When Ba3BiN in P63/mmc (temperature: 300) is calculated with Boltzmann equation in r2SCAN, the mean lattice thermal conductivity at 300 K by the Boltzmann equation in r2SCAN is 1.24 W/(m K), the lattice thermal conductivity in its worst direction at 300 K by the Boltzmann equation in r2SCAN is 0.71 W/(m K), the ratio of the best direction's lattice thermal conductivity to the worst's at 300 K by the Boltzmann equation in r2SCAN is 3.25, the mean width of the phonons, as a share of their frequency, at 300 K by the Boltzmann equation in r2SCAN is 5.21 % and the share of the lattice thermal conductivity that is tunnelling between modes at 300 K by the Boltzmann equation in r2SCAN is 9.88 %.
We ran r2SCAN+U on AuCuO6Pt2 in Cmmm, No. 65 and found that its energy of formation is -0.54 eV/atom.
We ran DFT (r2SCAN) on the O6SrV2 (100) surface in Pnma, No. 62 and found that its surface energy is 0.60 J/m2.
When AlB2GaO6 in R-3, No. 148 (temperature: 300, mass of: Ga, mass: 27.0) is calculated with Boltzmann equation in r2SCAN, with Ga's mass set to 27, the share of the lattice thermal conductivity that is tunnelling between modes at 300 K by the Boltzmann equation in r2SCAN, with one element's mass changed is 1.32 %, the share of the heat-carrying phonons' scattering that is by four-phonon collisions at 300 K by the Boltzmann equation in r2SCAN, with one element's mass changed is 3.5 %, the free path beyond which half of the heat is carried at 300 K by the Boltzmann equation in r2SCAN, with one element's mass changed is 32.3 nm, the lattice thermal conductivity along a at 300 K by the Boltzmann equation in r2SCAN, with one element's mass changed is 34.65 W/(m K), the lattice thermal conductivity along b at 300 K by the Boltzmann equation in r2SCAN, with one element's mass changed is 34.65 W/(m K) and the lattice thermal conductivity along c at 300 K by the Boltzmann equation in r2SCAN, with one element's mass changed is 32.08 W/(m K).
When B2BeMgO7Si in R3, No. 146 is calculated with DFT (r2SCAN), the net moment is 0.00 μB/atom.
When TaRe3C2 in P-6m2 is calculated with DFT (r2SCAN), the shear modulus is 208 GPa and the Young's modulus is 527 GPa.
When F5FeIn in C2/c, No. 15 is calculated with r2SCAN+U, the net moment is 0.00 μB/atom.
In the lab, LaMg (Pm-3m) shows a formation enthalpy of -24.3 kJ/mol (298 K). When B2 LaMg in Pm-3m is calculated with DFT (PBEsol), the energy of formation is -0.09 eV/atom.
When B6MgScTi in P6/mmm, No. 191 is calculated with DFT (r2SCAN), the energy of formation is -0.73 eV/atom.
When CrFKMgO4 in Pna2_1, No. 33 is calculated with DFT (r2SCAN), the bulk modulus is 42 GPa.
We ran DFT (r2SCAN) on Cr6GaGe5Tm in Pm, No. 6 and found that its bulk modulus is 91 GPa.
When CsO12Ti2V3 in R-3c, No. 167 (temperature: 300, mass of: Ti, mass: 178.5) is calculated with Boltzmann equation in r2SCAN+U, with Ti's mass set to 178.5, the mean lattice thermal conductivity at 300 K by the Boltzmann equation in r2SCAN+U, with one element's mass changed is 1.40 W/(m K), the lattice thermal conductivity in its best direction at 300 K by the Boltzmann equation in r2SCAN+U, with one element's mass changed is 1.48 W/(m K), the lattice thermal conductivity in its worst direction at 300 K by the Boltzmann equation in r2SCAN+U, with one element's mass changed is 1.36 W/(m K), the ratio of the best direction's lattice thermal conductivity to the worst's at 300 K by the Boltzmann equation in r2SCAN+U, with one element's mass changed is 1.09, the mean lattice thermal conductivity with one isotope of each element at 300 K by the Boltzmann equation in r2SCAN+U, with one element's mass changed is 1.40 W/(m K) and the mean width of the phonons, as a share of their frequency, at 300 K by the Boltzmann equation in r2SCAN+U, with one element's mass changed is 5.49 %.
When W2MoTc in Fm-3m is calculated with DFT (PBEsol), the density is 15.35 g/cm³, the energy above competing phases is 35 meV/atom and the states at Fermi level is 0.78 per eV per atom.
When BeHgTe2 in I-42d, No. 122 is calculated with r2SCAN+rVV10, the energy of formation is -0.30 eV/atom.
When α-MoSi2 is calculated with Boltzmann transport at a constant relaxation time (r2SCAN's bands fitted to HSE06's, with spin-orbit coupling), the Seebeck coefficient without doping at 600 K is 4 μV/K, the conductivity mass with 10²⁰ electrons per cm³ at 600 K is 0.35 mₑ, the Seebeck coefficient with 10²⁰ electrons per cm³ at 600 K from the bands alone is 4 μV/K, the conductivity mass with 10²⁰ holes per cm³ at 600 K is 0.32 mₑ, the Seebeck coefficient with 10²⁰ holes per cm³ at 600 K from the bands alone is 4 μV/K and the complexity factor with 10²⁰ electrons per cm³ at 600 K is 1.3.
When ordered Cd0.5Zn0.5Sb in Pca2_1, No. 29 (temperature: 600, bands: hse06, carriers: electrons, doping: 19) is calculated with derived from AMSET without the carriers' screening of phonons (r2SCAN's bands fitted to HSE06's, with spin-orbit coupling), and from the phonons' Boltzmann equation (r2SCAN+rVV10), the peak figure of merit with electrons at 600 K for the lattice scaled from 300 K is 2.89.